Simulation summary

Q: What does DD-r2SCANH with spin-orbit coupling give for BaTiSi3O9 (No. 188)?
A: The lowest direct band-to-band transition energy minus band gap in DD-r2SCANH is 0.01 eV.

Task: estimate the DD-r2SCANH with spin-orbit coupling result for Cd3Zn2Se4S (No. 44).
Answer: lowest direct band-to-band transition energy minus band gap in DD-r2SCANH 0.00 eV

Task: estimate the DD-r2SCANH with spin-orbit coupling result for Sn4TeSe3 (No. 6).
Answer: lowest direct band-to-band transition energy minus band gap in DD-r2SCANH 0.31 eV

Task: estimate the DD-r2SCANH with spin-orbit coupling result for TlZn3GaO6 (No. 160).
Answer: lowest direct band-to-band transition energy minus band gap in DD-r2SCANH 0.00 eV

Q: What does DD-r2SCANH with spin-orbit coupling give for In2S5 (No. 14)?
A: The lowest direct band-to-band transition energy minus band gap in DD-r2SCANH is 0.09 eV.

Q: What does DD-r2SCANH with spin-orbit coupling give for chalcopyrite magnesium germanium phosphide?
A: The lowest direct band-to-band transition energy minus band gap in DD-r2SCANH is 0.00 eV.

Task: estimate the DD-r2SCANH with spin-orbit coupling result for HfSi2O6 (No. 15).
Answer: lowest direct band-to-band transition energy minus band gap in DD-r2SCANH 0.10 eV

Q: What does DD-r2SCANH with spin-orbit coupling give for NaSbSe2 (R-3m)?
A: The lowest direct band-to-band transition energy minus band gap in DD-r2SCANH is 0.18 eV.

Task: estimate the DD-r2SCANH with spin-orbit coupling result for Cs6CdSe4 (P63mc).
Answer: lowest direct band-to-band transition energy minus band gap in DD-r2SCANH 0.00 eV

Task: estimate the DD-r2SCANH with spin-orbit coupling result for spinel ZnGa2O4 (Fd-3m).
Answer: lowest direct band-to-band transition energy minus band gap in DD-r2SCANH 0.18 eV

Q: What does DD-r2SCANH with spin-orbit coupling give for Ag2BeSiTe4 (I-4)?
A: The lowest direct band-to-band transition energy minus band gap in DD-r2SCANH is 0.18 eV.

Q: What does DD-r2SCANH with spin-orbit coupling give for AgZnInSe3 (No. 8)?
A: The lowest direct band-to-band transition energy minus band gap in DD-r2SCANH is 0.00 eV.

Q: What does DD-r2SCANH with spin-orbit coupling give for AgZn2AlO4 (No. 121)?
A: The lowest direct band-to-band transition energy minus band gap in DD-r2SCANH is 0.52 eV.

Q: What does DD-r2SCANH with spin-orbit coupling give for Hf3GeO8 (No. 121)?
A: The lowest direct band-to-band transition energy minus band gap in DD-r2SCANH is 0.14 eV.

Q: What does DD-r2SCANH give for P4O3S6 (No. 11)?
A: The lowest direct band-to-band transition energy minus band gap in DD-r2SCANH is 0.00 eV.

Task: estimate the DD-r2SCANH with spin-orbit coupling result for Mg4Se3S (R3m).
Answer: lowest direct band-to-band transition energy minus band gap in DD-r2SCANH 0.00 eV